Computed values

When the surface reaction BOC(CH3)(CHC(CH3)(O))(ads) → acac(ads) + B(ads) on Ru(10-11) (acac: acetylacetonate) is calculated with rev-vdW-DF2 (remark: the barrier may be too low, as DFT didn't follow the whole path), the stretched B-O bond length in the TS geometry (bond breaking) is 2.06 Å, the ν_imag of the transition state (magnitude, slab frozen) is 114 cm⁻¹, the net Bader charge on the adsorbate in the activated complex is -0.91 e and the ZPVE correction to the forward barrier height is -0.04 eV.